Simulation summary

1. ordered Ga1.5Al0.5NAs [Cmm2, orthorhombic], under biaxial strain of +1% in the (001) plane: GGA-PBEsol average DOS within approximately ±0.2 eV of the Fermi level 0.118 states/eV per atom, elastic strain energy 1.179 meV atom⁻¹, mean biaxial stress (tension positive) 1.336 GPa
2. InGaBi2 [P-4m2], on the lattice of InGaSb2: r²SCAN (remark: doubtful) average DOS within approximately ±0.2 eV of the Fermi level 0.037 states/eV per atom
3. SrCd2S3 [Cmmm]: GGA-PBE average DOS within approximately ±0.2 eV of the Fermi level 0.132 states/eV per atom
4. HfNbSiGe [Pmm2], on the lattice of TiNbSiGe: GGA-PBE average DOS within approximately ±0.2 eV of the Fermi level 0.455 states/eV per atom
5. fluorite-type CoSi2 [Fm-3m, cubic], +1.5% equibiaxial strain in (001), other strain components zero: r²SCAN average DOS within approximately ±0.2 eV of the Fermi level 0.343 states/eV per atom, average band velocity magnitude at EF 7.581 10⁵ m/s
6. inverse Heusler Mn2RuSi [F-43m]: r²SCAN (remark: doubtful) average DOS within approximately ±0.2 eV of the Fermi level 0.538 states/eV per atom, spin polarization around the Fermi energy -28.48 %
7. Ta2NbN3 [Amm2, orthorhombic]: GGA-PBE (remark: doubtful) average DOS within approximately ±0.2 eV of the Fermi level 0.049 states/eV per atom
8. In2GaNAs2 [Imm2, orthorhombic]: GGA-PBE average DOS within approximately ±0.2 eV of the Fermi level 0.106 states/eV per atom
9. AuAg7InPb [Pm, monoclinic]: GGA-PBEsol average DOS within approximately ±0.2 eV of the Fermi level 0.302 states/eV per atom
10. ordered PtNiSi0.5Ge1.5 [Pm, monoclinic]: LAK average DOS within approximately ±0.2 eV of the Fermi level 0.282 states/eV per atom
11. HfTa2NbC4 [P2/m, monoclinic], [010]–[001] shear strain: +4.5%: r²SCAN (remark: doubtful: a label or description may not fit the structure that was computed) average DOS within approximately ±0.2 eV of the Fermi level 0.300 states/eV per atom, elastic strain energy 16.01 meV atom⁻¹, shear stress 9.903 GPa
12. NbMoN2 [Imm2], +3% biaxial strain in the (001) plane: GGA-PBEsol average DOS within approximately ±0.2 eV of the Fermi level 0.369 states/eV per atom, elastic strain energy 41.79 meV atom⁻¹, mean biaxial stress (tension positive) 20.93 GPa